According to r2SCAN on r2SCAN+rVV10 geometries, a free-standing (010) slab of polar orthorhombic (Pca21) HfO2 with 6 cation layers (polar axis c, 2×1 cell, bare, doped with 1 Al for Hf and 1 interstitial H per 53 Å² cell, dopants in the second cation layer at the face with the higher vacuum level before doping) (remark: not checked against measurements) has an energy of solution of aluminum from corundum and H2O, forming monoclinic HfO2 of -0.538 eV per Al and a ΔE_vac(doped) − ΔE_vac(undoped), both taken as the originally higher-E_vac face minus the originally lower one of -0.35 eV.

At the r2SCAN+rVV10 level, a freestanding anatase-phase (I41/amd) TiO2 nanosheet with (101) faces and 6 cation layers (2×1 cell, bare, 1 Al_Ti + 1 H_i per 39 Å² cell, dopants in the second cation layer) (remark: not checked against measurements) shows a solution energy (taking up corundum and H2O and giving off rutile TiO2) of -0.025 eV per Al and a change in E_vac(dopant side) − E_vac(far side) due to doping of -0.12 eV.

At the r2SCAN on r2SCAN+rVV10 geometries level, a free-standing (-111) film of 6 cation layers cut from monoclinic (P21/c) ZrO2 (with 2 H2O taken up on each face, doped with 1 Al for Zr and 1 interstitial H per 44 Å² cell, dopants in the middle layers) (remark: not checked against measurements) shows an energy of solution of aluminum from corundum and H2O, forming monoclinic ZrO2 of 1.076 eV per Al.